We ran r²SCAN+SOC on Cd substituting for Hf in HfNi2Si2 [I4/mmm] (1 in 5) and found that its ΔE_sub is 3.65 eV.
We ran mBEEF on Ca-site Ti (next to 3 Ca, 1 Mg and 12 Pd) in intermetallic Ca3MgPd8 [R3m] (1-in-12 replacement) (remark: doubtful: it includes the strain energy of another functional's geometry) and found that its ΔE_sub is 1.37 eV.
When Os-site Mn in alpha-osmium tetraphosphide (1-in-6 replacement) is calculated with r²SCAN, the ΔE_sub is 0.94 eV.
We ran mBEEF on Ag-site Mg (4-fold site) in barium silver bismuth phosphide BaAg2BiP [P4/nmm] (1-in-16 replacement) (remark: doubtful: it includes the strain energy of another functional's geometry) and found that its ΔE_sub is -1.29 eV.
We ran PET-OMat-S (machine-learned potential) on Zn substituting for Ag in Au3Ag2In3 [P63/mcm] (1 in 8) and found that its ΔE_sub is -0.05 eV.
We ran HSE06 on Gd substituting for Ti in C54 TiSi2 [Fddd] (1 in 12) (remark: doubtful: it includes the strain energy of another functional's geometry) and found that its ΔE_sub is 2.85 eV.
We ran PET-MAD-S 1.6 (machine-learned potential) on La-site Ba in lanthanum ruthenium palladium silicide LaRuPdSi2 [I-4m2] (1-in-9 replacement) and found that its ΔE_sub is 1.53 eV.
When Br-site I in ThBrCl [P21/m] (1-in-8 replacement) is calculated with rVV10, the ΔE_sub is 0.58 eV.